DFT results

Formula; Symmetry; Theory; E_form [eV atom⁻¹]; lab value
FrCuHfSe3; P21/m, monoclinic; r²SCAN+rVV10; -1.28; -
GdPuO4; I41/amd, tetragonal; r²SCAN+U; -3.44; -
Cs2HgF6; P63mc, hexagonal; r2SCAN; -2.02; -
Sr2Pd2As; C2/m, monoclinic; r²SCAN+rVV10; -0.81; -
Cs2CeBr2Cl4; I4/mmm, tetragonal; r²SCAN+rVV10; -2.28; -
Y2PtZn2; C2/m, monoclinic; r2SCAN; -0.74; -
La3Ni8Al; R3m, rhombohedral; r2SCAN; -0.27; -
NaCuHfSe2S; Cmcm, orthorhombic; r2SCAN; -1.27; -
Ca2MgPd3Si4; P-4m2, tetragonal; r2SCAN; -0.64; -
FeRh3Ir6; P21/m, monoclinic; r2SCAN; -0.04; -
Ba3Sn2Sb2; C2/m, monoclinic; r²SCAN+rVV10; -0.98; -
KLi2SbCl6; R-3, rhombohedral; r²SCAN+rVV10; -1.72; -
CsTi5Se8; C2/m, monoclinic; r2SCAN; -1.42; -
Tl2AgNpS4; P2/m, monoclinic; r2SCAN; -0.87; -
AgAu2Zn6; C2/m; r2SCAN; -0.10; -
MnTa4Se8; F-43m, cubic; r2SCAN; -0.91; -
UGe2; Cmmm, orthorhombic; r2SCAN; -0.40; formation enthalpy -0.302 eV/atom (298 K)
V3Ir5; Amm2, orthorhombic; r2SCAN; -0.55; -
Mg2Au2Ga3; C2/m, monoclinic; r2SCAN; -0.32; -
SrLaIn2; Pmmm, orthorhombic; r2SCAN; -0.57; -
Bi6O8S; R-3, rhombohedral; r2SCAN; -1.18; -
KTl4F12; Im-3, cubic; r2SCAN; -2.09; -
Pr2(C2O4)3·6H2O; P21/c, monoclinic; r²SCAN+rVV10; -1.54; -
YInTe2; P2/m, monoclinic; r²SCAN+rVV10; -1.11; -
AuInTe2; Pbcn, orthorhombic; r²SCAN+rVV10; -0.27; -
Na3CoH6; Pnma, orthorhombic; r2SCAN; -0.31; -
MgAl2Si6O16; P1, triclinic; r2SCAN; -3.02; -
SrPt; P63/mmc, hexagonal; r2SCAN; -0.90; -
CuGe3Se4; Pmn21, orthorhombic; r2SCAN; -0.14; CuGe3Se4 (phase not stated): formation enthalpy -246 kJ/mol (298 K, EMF)
La3Te4O10Cl5; P-1, triclinic; r2SCAN; -2.08; -
FrAm(PO4)2; C2/m, monoclinic; r2SCAN; -2.44; -
K2SrPuF8; I-4m2, tetragonal; r²SCAN+U; -3.76; -